GaRu4Zr3 (R-3m, No. 166), Sn_Ga center, 1 in every 4 substituted by DFT-PBEsol => D(E) averaged from about 0.4 eV below to about 0.4 eV above E_F 0.368 states/eV per atom
Ni2Cu7 (P-31m) by r2SCAN+rVV10 => D(E) averaged from about 0.4 eV below to about 0.4 eV above E_F 0.536 states/eV per atom
Mo5N8V3 (P-6m2, No. 187), In_Mo center (site 1 of 3), with 20% indium by DFT (LDA) => D(E) averaged from about 0.4 eV below to about 0.4 eV above E_F 0.485 states/eV per atom, spin polarization around the Fermi energy 5.54 %, net μ_spin per cell 0.665 μB, maximum site-projected spin moment 0.513 μB
ordered Sn0.375Ge0.625 (Cm, No. 8) by DFT-r2SCAN => D(E) averaged from about 0.4 eV below to about 0.4 eV above E_F 0.070 states/eV per atom